Simulation summary

Mo3PN4 (P-42c)
functional: r²SCAN+rVV10
total magnetic moment per atom: 0.03 μ_B/atom

TmTe2 (P4/nmm)
functional: DFT (PBEsol)
remark: 4f moments left out
total magnetic moment per atom: 0.00 μ_B/atom

Cu3Zn2O5 (P42/mmc)
functional: r2SCAN meta-GGA
total magnetic moment per atom: 0.00 μ_B/atom

RuPoBr6 (R-3m)
functional: r²SCAN+rVV10
total magnetic moment per atom: 0.00 μ_B/atom

InW3O9 (P-3m1)
functional: r2SCAN meta-GGA
formation energy from the elements: -2.08 eV per atom

SrNbWO6 (P2_1/m)
functional: r2SCAN meta-GGA
volume: 13.0 Å3/atom

CrAg (P4/nmm)
functional: r2SCAN meta-GGA
formation energy from the elements: 0.03 eV per atom

GaReI6 (P-1)
functional: r²SCAN+rVV10
theoretical density: 5.09 g/cm^3
decomposition energy ΔEd (compound minus competing phases): 26 meV/atom
E_coh per atom: 2.75 eV per atom

SrPd2Bi (Pmmn)
functional: r²SCAN+rVV10
bulk elastic modulus: 49 GPa

MgFeAg2 (Cmcm)
functional: r2SCAN meta-GGA
volume: 16.4 Å3/atom

CoAgAs (P21/c)
functional: r²SCAN+rVV10
formation energy from the elements: -0.10 eV per atom

Cs2SrCdI6(10-11) surface (R3)
functional: r²SCAN+rVV10
surface energy: 0.18 J/m2

MgCuAs (Pnma)
functional: r2SCAN meta-GGA
−ΔE_rxn for N2 uptake: 1.11 eV per molecule
first-step N2 uptake by mass: 2.3 %

ordered MgTe0.8S0.2 (I-4)
functional: r²SCAN+rVV10
formation energy from the elements: -1.14 eV per atom

V2Cr3Si (Cmmm)
functional: r2SCAN meta-GGA
theoretical density: 6.24 g/cm^3
decomposition energy ΔEd (compound minus competing phases): 106 meV/atom
E_coh per atom: 4.27 eV per atom
total DOS at the Fermi energy: 0.60 per eV per atom

MnRhO2(SeO3) (Pna2_1)
functional: r²SCAN+U+rVV10
site magnetic moment (max.): 3.44 μB
μ0M: 0.00 T
min(E_non-FM) − EFM: -3 meV per magnetic atom

Cs2ErInBr6 (I4/m)
functional: HSE06 hybrid DFT
remark: 4f levels left out
calculated band gap: 3.52 eV

TiMo6Mn(10-10) surface (R-3m)
functional: DFT (PBEsol)
surface energy: 3.18 J/m2

Hf6Ge (Iba2)
functional: r2SCAN meta-GGA
volume: 21.1 Å3/atom

Fe2AgGe (P-3)
functional: r2SCAN meta-GGA
theoretical density: 8.38 g/cm^3
decomposition energy ΔEd (compound minus competing phases): 49 meV/atom
E_coh per atom: 4.02 eV per atom
total DOS at the Fermi energy: 0.41 per eV per atom

V4C (I4_1/amd)
functional: r2SCAN meta-GGA
formation energy from the elements: -0.25 eV per atom

Sc3Nb2Fe8Zn2 (I-4), (211) surface
functional: r2SCAN meta-GGA
surface energy: 1.99 J/m2

K4HgP2 (R-3m)
functional: r²SCAN+rVV10
formation energy from the elements: -0.48 eV per atom

TiIrO4 (Pc)
functional: r2SCAN meta-GGA
site magnetic moment (max.): 0.26 μB
μ0M: 0.00 T
min(E_non-FM) − EFM: -18 meV per magnetic atom